Simulation summary

[PBEsol+DMFT] Ir8Cu (space group I4/mmm), (110) surface, 11.4 Å film: calculated band gap = 0.0 eV